r²SCAN+rVV10 predicts that the tetragonal SrTiO$_3$(001) surface with TiO$_2$ termination, bare to begin with, plus 7.4 adsorbed HBr per nm² (1.21 nm² surface cell) (remark: a rebuilt layer, which a real surface needn't reach) has a mean Ti–O back-bond length before modification, for back bonds that stay intact, surface Ti bonded to 1 of the added Br of 1.929 Å and a mean bond distance from surface Ti carrying 1 added Br to its back-bonded O neighbors, intact bonds, after modification of 1.984 Å.